* zinc blende SiC, F(C), charge +2, 1 unpaired electron, no free-carrier scattering, 1e20 defects/cm³: r²SCAN + T-matrix and Boltzmann transport (remark: this method missed its lab check on dopants that give free carriers; the defect's scattering is probably a little low; leaves out scattering by the defect's spin or reorientation; may not be converged in the phonon mesh; rough, as an atom is too loosely held to be harmonic) relative decrease in lattice thermal conductivity κ_L at room temperature 68 %, extra thermal resistivity at room temperature 4.1 m K/kW